We ran r2SCAN meta-GGA on Sn segregated at the Σ9 (114)[1$\bar{1}$0] symmetric tilt grain boundary in fcc Ir (one solute per 1.25 nm² of GB, occupying the most loosely packed Ir site) (remark: this method missed its lab check) and found that its energy of the segregated solute minus that of the solute on a substitutional site in bulk Ir is -1.09 eV.
We ran RPBE on Pd at the Ir(111)/TiN(111) coincidence interface with Ti-terminated TiN (solute coverage 1 atom per 1.02 nm², 16:13 coincidence cell, 13.9° rotation, TiN strained 0.8% and 0.8%) (remark: not checked against measurements; an idealized interface, with no sites tried inside the TiN) and found that its segregation energy at the most stable site, relative to a substitutional site in bulk Ir (negative = favorable segregation) is -0.25 eV.
We ran RPBE on Al at the Ir(111)/TaN(0001) coincidence interface with N-terminated WC-type TaN (solute coverage 1 atom per 1.02 nm², 16:13 coincidence cell, 13.9° rotation, TaN strained 2.7% and 2.7%) (remark: not checked against measurements; an idealized interface, with no sites tried inside the TaN) and found that its segregation energy at the most stable site, relative to a substitutional site in bulk Ir (negative = favorable segregation) is -0.84 eV.